compound  symmetry  theory  calculated band gap [eV]
Cd2MgSb2  P-3m1, No. 164  r2SCAN+rVV10  0.0